r2SCAN meta-GGA predicts that Cd₄LuMn₂S₁₈Sc₂Tl₃Zn₆ (P2/m) has a volumetric mass density of 4.93 g/cm3, a signed distance to the hull of all other phases (positive above) of 26 meV per atom, a cohesive energy E_c of 3.69 eV atom⁻¹ and a DOS at the Fermi level of 0.00 per eV per atom. r2SCAN+rVV10 predicts that CuIn3Te5 (P3m1) has a V/N of 32.3 A^3/atom. r2SCAN meta-GGA gives C₂NTi₆ (P4₂/mnm) a net spin moment of 0.00 μ_B/atom. r2SCAN+U predicts that CuLuMn₂O₄ (P3̄m1) has a net spin moment of 0.00 μ_B/atom.